Calculated properties

formula & symmetry & method & result \\
\hline
PbSi$_{3}$C$_{4}$ & P$\bar{4}$3m & PBE+D3 & electron effective mass m* 0.53 mₑ \\
Cs2IBr & P4/mmm & PBE+D3 & G$_{VRH}$ 6.89 GPa; Young's modulus (Voigt–Reuss–Hill average) 17.28 GPa; C11 24.56 GPa; C12 5.32 GPa; C13 5.50 GPa \\